Simulation summary

[transition-state theory on optB88-vdW//r2SCAN+rVV10] bare Ru(0001) slab, reaction [C2H3O2]* + RuCpEt(CO)2 → [C2H3O2]Ru(C5H5)Et(CO)* + CO (RuCpEt(CO)2 = dicarbonyl(cyclopentadienyl)(ethyl)ruthenium) at a full inhibitor layer of acetic acid (bound by AcOH → C2H3O2* + ½ H2; 7.6 per nm²), less one molecule per cell,, 1.57 nm² cell, gas at 10 Pa (remark: not checked against measurements; from a constrained structure, not a true saddle; the final products' energy is unknown; with estimated vibrations): log10 of net reaction events per site per second at 150 °C, disregarding competing reactions = -29.1, log10 of net reaction events per site per second at 250 °C, disregarding competing reactions = -24.1, log10 of net reaction events per site per second at 350 °C, disregarding competing reactions = -20.7